| Crystal | Symmetry | Functional | Result |
|---|---|---|---|
| ScIrPtIn | I-4m2 | r2SCAN | interband imaginary permittivity ε″ at 0.5 eV 20; interband imaginary permittivity ε″ at 0.75 eV 18; interband imaginary permittivity ε″ at 1 eV 17; interband imaginary permittivity ε″ at 1.25 eV 18; interband imaginary permittivity ε″ at 1.5 eV 22; interband imaginary permittivity ε″ at 2 eV 20 |
| Al3Ga2Zn4 | P3m1, No. 156 | r2SCAN | interband imaginary permittivity ε″ at 0.5 eV 274; interband imaginary permittivity ε″ at 0.75 eV 111; interband imaginary permittivity ε″ at 1 eV 76; interband imaginary permittivity ε″ at 1.25 eV 46; interband imaginary permittivity ε″ at 1.5 eV 30; interband imaginary permittivity ε″ at 2 eV 13 |
| Sn4Pt2CaBa | Amm2, No. 38 | r2SCAN | interband imaginary permittivity ε″ at 0.5 eV 31; interband imaginary permittivity ε″ at 0.75 eV 31; interband imaginary permittivity ε″ at 1 eV 21; interband imaginary permittivity ε″ at 1.25 eV 15; interband imaginary permittivity ε″ at 1.5 eV 14; interband imaginary permittivity ε″ at 2 eV 14 |
| InAu3Sr2 | Fmmm, No. 69 | r2SCAN | interband imaginary permittivity ε″ at 3 eV 4.1; interband imaginary permittivity ε″ at 5 eV 5.7 |
| ZnAg7 | Fm-3m, No. 225 | r2SCAN | interband imaginary permittivity ε″ at 0.5 eV 81; interband imaginary permittivity ε″ at 0.75 eV 29; interband imaginary permittivity ε″ at 1 eV 11; interband imaginary permittivity ε″ at 1.25 eV 5.7; interband imaginary permittivity ε″ at 1.5 eV 3.5; interband imaginary permittivity ε″ at 2 eV 1.9 |
| PtCu2Au8 | C2/m | r2SCAN | interband imaginary permittivity ε″ at 0.5 eV 46; interband imaginary permittivity ε″ at 0.75 eV 15; interband imaginary permittivity ε″ at 1 eV 8.1; interband imaginary permittivity ε″ at 1.25 eV 7.7; interband imaginary permittivity ε″ at 1.5 eV 9.1; interband imaginary permittivity ε″ at 2 eV 11 |
| Cu5Al | C2/m | r2SCAN | interband imaginary permittivity ε″ at 3 eV 9.6; interband imaginary permittivity ε″ at 5 eV 6.0 |
| Ba2Sr4Bi3O2 | I4/mmm | r2SCAN+rVV10 | interband imaginary permittivity ε″ at 3 eV 6.0; interband imaginary permittivity ε″ at 5 eV 7.6 |
| PtSr3Ba | I4mm, No. 107 | r2SCAN+rVV10 | interband imaginary permittivity ε″ at 3 eV 3.6; interband imaginary permittivity ε″ at 5 eV 2.0 |
| AlFeRh2 | P4/mmm, No. 123 | r2SCAN | interband imaginary permittivity ε″ at 3 eV 22; interband imaginary permittivity ε″ at 5 eV 6.0 |
| Al2TaHf3C2 | P3m1, No. 156 | r2SCAN | interband imaginary permittivity ε″ at 0.5 eV 45; interband imaginary permittivity ε″ at 0.75 eV 29; interband imaginary permittivity ε″ at 1 eV 24; interband imaginary permittivity ε″ at 1.25 eV 20; interband imaginary permittivity ε″ at 1.5 eV 20; interband imaginary permittivity ε″ at 2 eV 15 |
| Sc6AsSe5 | C2/m, No. 12 | r2SCAN | interband imaginary permittivity ε″ at 3 eV 3.2; interband imaginary permittivity ε″ at 5 eV 9.0 |
| Pd12MgSc3 | P4/mmm, No. 123 | r2SCAN | interband imaginary permittivity ε″ at 0.5 eV 48; interband imaginary permittivity ε″ at 0.75 eV 19; interband imaginary permittivity ε″ at 1 eV 10; interband imaginary permittivity ε″ at 1.25 eV 11; interband imaginary permittivity ε″ at 1.5 eV 14; interband imaginary permittivity ε″ at 2 eV 22 |
| Zn6AuPt | R-3m, No. 166 | r2SCAN | interband imaginary permittivity ε″ at 0.5 eV 28; interband imaginary permittivity ε″ at 0.75 eV 22; interband imaginary permittivity ε″ at 1 eV 9.2; interband imaginary permittivity ε″ at 1.25 eV 8.6; interband imaginary permittivity ε″ at 1.5 eV 12; interband imaginary permittivity ε″ at 2 eV 18 |
| Bi2InPd8 | Immm, No. 71 | r2SCAN | interband imaginary permittivity ε″ at 3 eV 9.8; interband imaginary permittivity ε″ at 5 eV 6.7 |
| Sr3Ir2O7 | I4/mmm | r2SCAN | interband imaginary permittivity ε″ at 0.5 eV 2.4; interband imaginary permittivity ε″ at 0.75 eV 3.4; interband imaginary permittivity ε″ at 1 eV 0.16; interband imaginary permittivity ε″ at 1.25 eV 0.14; interband imaginary permittivity ε″ at 1.5 eV 0.18; interband imaginary permittivity ε″ at 2 eV 0.42 |